First-principles data

When MgZn₅Se₆ in Pmm2, #25 is calculated with r²SCAN, the electron effective mass is 0.14 m_0.
When Bi₂Sb₂S₂Te₃Se in Cm, #8 is calculated with r2SCAN+D3(BJ), the electron effective mass is 0.16 m_0.
When NbS₂F₂ in P1̄, #2 is calculated with r2SCAN+D3(BJ), the electron effective mass is 2.18 m_0.
We ran rMS-RPBEl on LaInSe2 in P21 (remark: doubtful: the gap is so narrow that the bands may be inverted) and found that its electron effective mass is 0.28 m_0.